- amorphous InGaZnO4 generated with a cooling rate of 3 K/ps, O atom (bonded to 1 In, 1 Ga and 2 Zn at 1.87 to 2.20 Å), defect-free, quenched sample 7: LAK on r²SCAN geometries (remark: such values missed their lab check; a learned potential made the glass) ¹⁷O quadrupolar coupling constant C_Q -2.81 MHz
- m-ZrO2, ruthenium interstitial defect (Ru_{i}), in the growth that favours it most, with chemical potentials relative to the elements of 0 eV for Ru: r²SCAN with HSE06 band edges (remark: a lower state may be missing; not checked against measurements) defect formation energy of the +2 charge state for EF at the valence band edge -1.68 eV, defect formation energy of the +1 charge state for EF at the valence band edge 1.03 eV, defect formation energy of the 0 charge state for EF at the valence band edge 4.64 eV, defect formation energy of the -1 charge state for EF at the valence band edge 9.26 eV, defect formation energy of the -2 charge state for EF at the valence band edge 13.57 eV, formation energy with the Fermi level at midgap 3.52 eV